| compound | space group | method | result |
|---|---|---|---|
| Mo2B3 | Cmcm | r2SCAN meta-GGA | Mo 4d PDOS at E$_{F}$ (states/eV/Mo atom) 0.79; B 2p PDOS at E$_{F}$ (states/eV/B atom) 0.094 |
| InAuZr$_{2}$ | #123 | r2SCAN meta-GGA | Zr 4d PDOS at E$_{F}$ (states/eV/Zr atom) 1.13; Au 5d PDOS at E$_{F}$ (states/eV/Au atom) 0.12; In 5s PDOS at E$_{F}$ (states/eV/In atom) 0.024; In 5p PDOS at E$_{F}$ (states/eV/In atom) 0.18 |
| Ba$_{2}$RbTeO$_{6}$ | #14 | r2SCAN meta-GGA | Ba 5d PDOS at E$_{F}$ (states/eV/Ba atom) 0.031; Te 5s PDOS at E$_{F}$ (states/eV/Te atom) 0.00; Te 5p PDOS at E$_{F}$ (states/eV/Te atom) 0.001; O 2p PDOS at E$_{F}$ (states/eV/O atom) 0.45 |
| Zr$_{2}$As$_{2}$TeSe | #44 | r2SCAN meta-GGA | Zr 4d PDOS at E$_{F}$ (states/eV/Zr atom) 0.092; As 4s PDOS at E$_{F}$ (states/eV/As atom) 0.001; As 4p PDOS at E$_{F}$ (states/eV/As atom) 0.056; Te 5s PDOS at E$_{F}$ (states/eV/Te atom) 0.001; Te 5p PDOS at E$_{F}$ (states/eV/Te atom) 0.056; Se 4p PDOS at E$_{F}$ (states/eV/Se atom) 0.048 |
| YNb4S8 | P63/mmc | r2SCAN meta-GGA | Y 4d PDOS at E$_{F}$ (states/eV/Y atom) 0.11; Nb 4d PDOS at E$_{F}$ (states/eV/Nb atom) 0.76; S 3p PDOS at E$_{F}$ (states/eV/S atom) 0.079 |
| TaBa$_{4}$P$_{4}$ | #137 | r2SCAN+rVV10 | Ba 5d PDOS at E$_{F}$ (states/eV/Ba atom) 0.41; Ta 5d PDOS at E$_{F}$ (states/eV/Ta atom) 0.30; P 3p PDOS at E$_{F}$ (states/eV/P atom) 0.049 |
| In | Im-3m | r2SCAN meta-GGA | In 5s PDOS at E$_{F}$ (states/eV/In atom) 0.13; In 5p PDOS at E$_{F}$ (states/eV/In atom) 0.31 |
| Sn$_{2}$NiLa$_{3}$ | #62 | r2SCAN meta-GGA | La 5d PDOS at E$_{F}$ (states/eV/La atom) 0.40; La 4f PDOS at E$_{F}$ (states/eV/La atom) 0.040; Ni 3d PDOS at E$_{F}$ (states/eV/Ni atom) 0.22; Sn 5s PDOS at E$_{F}$ (states/eV/Sn atom) 0.006; Sn 5p PDOS at E$_{F}$ (states/eV/Sn atom) 0.20 |
| ordered RhGe$_{0.5}$Si$_{0.5}$ | #11 | r2SCAN meta-GGA | Rh 4d PDOS at E$_{F}$ (states/eV/Rh atom) 0.52; Ge 4s PDOS at E$_{F}$ (states/eV/Ge atom) 0.046; Ge 4p PDOS at E$_{F}$ (states/eV/Ge atom) 0.26; Si 3p PDOS at E$_{F}$ (states/eV/Si atom) 0.18 |
| Rh$_{3}$La$_{7}$ | #186 | r2SCAN meta-GGA | La 5d PDOS at E$_{F}$ (states/eV/La atom) 1.10; La 4f PDOS at E$_{F}$ (states/eV/La atom) 0.094; Rh 4d PDOS at E$_{F}$ (states/eV/Rh atom) 0.24 |
| Co$_{2}$Ti$_{3}$Sc$_{2}$ | #12 | r2SCAN meta-GGA | Sc 3d PDOS at E$_{F}$ (states/eV/Sc atom) 0.83; Ti 3d PDOS at E$_{F}$ (states/eV/Ti atom) 0.86; Co 3d PDOS at E$_{F}$ (states/eV/Co atom) 0.39 |
| Ga$_{4}$Pd$_{2}$Y$_{5}$ | #55 | r2SCAN meta-GGA | Y 4d PDOS at E$_{F}$ (states/eV/Y atom) 0.72; Pd 4d PDOS at E$_{F}$ (states/eV/Pd atom) 0.11; Ga 4s PDOS at E$_{F}$ (states/eV/Ga atom) 0.026; Ga 4p PDOS at E$_{F}$ (states/eV/Ga atom) 0.41 |
| TiZr$_{4}$Sc | #15 | r2SCAN meta-GGA | Sc 3d PDOS at E$_{F}$ (states/eV/Sc atom) 0.96; Zr 4d PDOS at E$_{F}$ (states/eV/Zr atom) 0.91; Ti 3d PDOS at E$_{F}$ (states/eV/Ti atom) 0.93 |
| Ti$_{3}$S$_{4}$ | #65 | r2SCAN meta-GGA | Ti 3d PDOS at E$_{F}$ (states/eV/Ti atom) 1.17; S 3p PDOS at E$_{F}$ (states/eV/S atom) 0.11 |
| Ga$_{3}$La$_{2}$Ge | #187 | r2SCAN meta-GGA | La 5d PDOS at E$_{F}$ (states/eV/La atom) 0.73; La 4f PDOS at E$_{F}$ (states/eV/La atom) 0.072; Ga 4s PDOS at E$_{F}$ (states/eV/Ga atom) 0.027; Ga 4p PDOS at E$_{F}$ (states/eV/Ga atom) 0.15; Ge 4s PDOS at E$_{F}$ (states/eV/Ge atom) 0.053; Ge 4p PDOS at E$_{F}$ (states/eV/Ge atom) 0.19 |
| SrScPt2 | R-3m | r2SCAN meta-GGA | Sr 4d PDOS at E$_{F}$ (states/eV/Sr atom) 0.36; Sc 3d PDOS at E$_{F}$ (states/eV/Sc atom) 0.67; Pt 5d PDOS at E$_{F}$ (states/eV/Pt atom) 0.11 |